First-principles data

tetragonal ZrO2:Ce (P42/nmc, Ce at 6.25% of cations) (on a (111) polar-phase template at +1% epitaxial strain, in its own energetically favored orientation, one Zr30Ce2O64 quasirandom configuration) was studied in DFT (PBEsol) (remark: not checked against measurements), where its shortest lattice parameter of the pseudocubic cell equals 5.106 Å, its middle pseudocubic lattice parameter equals 5.111 Å and its largest of the three pseudocubic cell lengths equals 5.225 Å.
Dy-substituted Pbca Hf0.5Zr0.5O2 (antipolar orthorhombic), Dy/(all cations) = 18.8%, compensating O vacancy site fraction = 4.69% (zero stress, one Hf13Zr13Dy6O61 special quasirandom structure (SQS)) was studied in r2SCAN+rVV10 (remark: not checked against measurements; the antipolar phase is strongly distorted; a more distorted form of the stress-free antipolar phase is lower), where its shortest lattice parameter of the pseudocubic cell equals 5.102 Å, its middle pseudocubic lattice parameter equals 5.148 Å and its largest of the three pseudocubic cell lengths equals 5.224 Å.
Within r2SCAN+rVV10, Co-substituted Pbca ZrO2 (antipolar orthorhombic), Co/(all cations) = 9.38%, compensating O vacancy site fraction = 4.69% (zero stress, one Zr29Co3O61 special quasirandom structure (SQS)) (remark: not checked against measurements) is found to have a shortest lattice parameter of the pseudocubic cell of 5.045 Å, a middle pseudocubic lattice parameter of 5.101 Å and a largest of the three pseudocubic cell lengths of 5.202 Å.
Hf0.5Zr0.5O2 in the tetragonal P42/nmc structure with Bi replacing 12.5% of the cations, charge-balanced by vacancies on 3.12% of the O sites (zero stress, one Hf14Zr14Bi4O62 special quasirandom structure (SQS)) was studied in DFT (LDA) (remark: not checked against measurements; the tetragonal cell is distorted, and is tetragonal only on average), where its shortest lattice parameter of the pseudocubic cell equals 5.067 Å, its middle pseudocubic lattice parameter equals 5.082 Å and its largest of the three pseudocubic cell lengths equals 5.152 Å.
Within hybrid DFT (HSE06), tetragonal (P42/nmc) ZrO2 with Y on 6.25% of the cation sites, Ce on 3.12% of the cation sites and compensating vacancies on 1.56% of the O sites (stress-free, one quasi-random Zr29Y2CeO63 cell) (remark: not checked against measurements) is found to have a shortest lattice parameter of the pseudocubic cell of 5.104 Å, a middle pseudocubic lattice parameter of 5.113 Å and a largest of the three pseudocubic cell lengths of 5.181 Å.
ZrO2 in the tetragonal P42/nmc structure with Ba replacing 6.25% of the cations, charge-balanced by vacancies on 3.12% of the O sites (zero stress, one Zr30Ba2O62 special quasirandom structure (SQS)) was studied in hybrid DFT (HSE06) (remark: not checked against measurements; the tetragonal cell is distorted, and is tetragonal only on average), where its shortest lattice parameter of the pseudocubic cell equals 5.121 Å, its middle pseudocubic lattice parameter equals 5.136 Å and its largest of the three pseudocubic cell lengths equals 5.235 Å.
O-deficient monoclinic HfO2 (P21/c) with 1.56% of O sites vacant and uncompensated (unstrained Hf32O63 supercell) was studied in DFT (r2SCAN) (remark: not checked against measurements), where its shortest lattice parameter of the pseudocubic cell equals 5.112 Å, its middle pseudocubic lattice parameter equals 5.182 Å and its largest of the three pseudocubic cell lengths equals 5.288 Å.
Ti-doped antipolar orthorhombic Pbca ZrO2 with 25% of the cation sites occupied by Ti (zero stress, one Zr24Ti8O64 special quasirandom structure (SQS)) was studied in DFT (r2SCAN) (remark: not checked against measurements), where its shortest lattice parameter of the pseudocubic cell equals 4.959 Å, its middle pseudocubic lattice parameter equals 5.031 Å and its largest of the three pseudocubic cell lengths equals 5.198 Å.